Calculated properties

Crystal, Space group, Functional, Mean atomic volume [Å3/atom]
Cd2Zn2S3Te, R3m, PET-OMAD-S+D3(BJ) (machine-learned potential), 23